Calculated properties

trigonal HfTaNb (P3m1), titanium incorporated on the niobium sublattice (TiNb), 1-in-9 replacement by DFT-PBEsol -> density of states within about 0.4 eV of the Fermi level 1.259 states/eV per atom
monoclinic Zr5TaCoGa2 (Cm), small pair separation by DFT-HSE06 -> density of states within about 0.4 eV of the Fermi level 0.720 states/eV per atom
Ba6GaSb2 (P31m) by DFT-r2SCAN -> density of states within about 0.4 eV of the Fermi level 0.961 states/eV per atom
tetragonal Au2Cu3 (P4/m), nickel incorporated on the gold sublattice (NiAu), 1-in-12 replacement by HISS -> density of states within about 0.4 eV of the Fermi level 0.201 states/eV per atom
trigonal ZrTi2N3 (P-3m1), oxygen incorporated on the nitrogen sublattice (ON) (site 4 of 4), 1-in-24 replacement by DFT (LDA) -> density of states within about 0.4 eV of the Fermi level 0.383 states/eV per atom
rhombohedral BaPd2Bi3 (R-3m), neutral vacant barium site (VBa), 24-atom simulation cell by DFT-r2SCAN -> density of states within about 0.4 eV of the Fermi level 0.441 states/eV per atom
NbSi4C5 (I-4m2) by vdW-DF2 -> density of states within about 0.4 eV of the Fermi level 0.310 states/eV per atom
trigonal SnGeTe3 (P-31m), neutral tin antisite on the germanium site (SnGe), 30-atom simulation cell by DFT (LDA) -> density of states within about 0.4 eV of the Fermi level 0.333 states/eV per atom
Ni3Ti-type TiPt3, strontium incorporated on the titanium sublattice (SrTi) (site 2 of 2), 1-in-12 replacement by DFT-PBEsol -> density of states within about 0.4 eV of the Fermi level 0.482 states/eV per atom
HfGa2-type TiAl2, antimony incorporated on the titanium sublattice (SbTi), 1-in-8 replacement by DFT (LDA) -> density of states within about 0.4 eV of the Fermi level 0.540 states/eV per atom
tetragonal BaSr3Ca2Tc2O12 (P-4) by MS1 -> density of states within about 0.4 eV of the Fermi level 0.541 states/eV per atom
NbPd4 (I4/m) by HSE12s -> density of states within about 0.4 eV of the Fermi level 0.537 states/eV per atom
Hf4AuZn3 (Pmm2), neutral Hf vacancy (next to 4 Au, 6 Hf and 3 Zn), 32-atom cell by DFT-PBEsol -> density of states within about 0.4 eV of the Fermi level 0.883 states/eV per atom
cubic FrCrN2 (Fd-3m), manganese incorporated on the chromium sublattice (MnCr), 1-in-8 replacement by DFT-r2SCAN -> density of states within about 0.4 eV of the Fermi level 0.397 states/eV per atom
orthorhombic NbPd3 (Pmmn) by optB88-vdW -> density of states within about 0.4 eV of the Fermi level 0.607 states/eV per atom
triclinic Fe4Pt4Ni5 (P-1), neutral vacant iron site (VFe), 26-atom simulation cell by DFT-r2SCAN -> density of states within about 0.4 eV of the Fermi level 0.617 states/eV per atom, spin polarisation near the Fermi level -55.44 %, net spin moment of the cell 32.93 μB, largest spin moment on one atom 3.344 μB
orthorhombic NbAsSe (Immm) by r2SCAN+SOC -> density of states within about 0.4 eV of the Fermi level 0.565 states/eV per atom
trigonal HfPd4Te5Se5 (P3m1), neutral vacant tellurium site (VTe) (site 3 of 5), 45-atom simulation cell by DFT (LDA) -> density of states within about 0.4 eV of the Fermi level 0.434 states/eV per atom
orthorhombic Ru5Pt3 (Cmm2), neutral vacant ruthenium site (VRu) (next to 4 Pt and 8 Ru), 32-atom simulation cell by optB88-vdW -> density of states within about 0.4 eV of the Fermi level 1.202 states/eV per atom
tetragonal Mo2WAl (P4/mmm) by DFT-HSE06 -> density of states within about 0.4 eV of the Fermi level 0.560 states/eV per atom, shear modulus (Hill average) 101.1 GPa, Young's modulus (Hill average) 267.1 GPa, elastic constant C11 340.7 GPa, elastic constant C12 209.2 GPa, elastic constant C13 178.7 GPa
RhCu2Zn5 (C2/m), neutral Rh vacancy, 32-atom cell by mTASK -> density of states within about 0.4 eV of the Fermi level 0.246 states/eV per atom
hexagonal Y6PdIn2 (P-62m) by MS-PBEl -> density of states within about 0.4 eV of the Fermi level 1.345 states/eV per atom
tetragonal NbW3Mo2 (P4/mmm), neutral vacant molybdenum site (VMo), 24-atom simulation cell by SCAN+rVV10 -> density of states within about 0.4 eV of the Fermi level 0.546 states/eV per atom
hexagonal TiPtIn (P-62m) by AM05 -> density of states within about 0.4 eV of the Fermi level 0.715 states/eV per atom, spin polarisation near the Fermi level 5.67 %, largest spin moment on one atom 0.190 μB
tetragonal WCo2Ni (P4/mmm), palladium incorporated on the nickel sublattice (PdNi), 1-in-8 replacement by r2SCAN+SOC (remark: doubtful: the average over energy may be far from the value at the Fermi level itself, and can even change the other way) -> density of states within about 0.4 eV of the Fermi level 0.818 states/eV per atom
cubic RhZnSb (F-43m), neutral vacant rhodium site (VRh), 24-atom simulation cell by r2SCAN+rVV10+SOC -> density of states within about 0.4 eV of the Fermi level 0.525 states/eV per atom
orthorhombic LaYCo2 (Amm2), neutral yttrium antisite on the lanthanum site (YLa), 28-atom simulation cell by DFT-PBEsol -> density of states within about 0.4 eV of the Fermi level 1.187 states/eV per atom
rhombohedral TaMoS4 (R3m) by HSE06+D3(BJ) -> density of states within about 0.4 eV of the Fermi level 0.288 states/eV per atom
Ca2Rh6B (Fm-3m), neutral Rh-on-Ca antisite, 36-atom cell by DFT-PBEsol -> density of states within about 0.4 eV of the Fermi level 0.858 states/eV per atom
trigonal MgLaIr2Ge2 (P-3m1), barium incorporated on the lanthanum sublattice (BaLa), 1-in-6 replacement by HSEsol -> density of states within about 0.4 eV of the Fermi level 0.371 states/eV per atom
TaPt4Se7Te3 (P3m1) by r2SCAN+D3(BJ) -> density of states within about 0.4 eV of the Fermi level 0.325 states/eV per atom
orthorhombic Mg3GaSn4 (Pmmm), zinc incorporated on the gallium sublattice (ZnGa), 1-in-4 replacement by DFT-PBEsol (remark: doubtful) -> density of states within about 0.4 eV of the Fermi level 0.391 states/eV per atom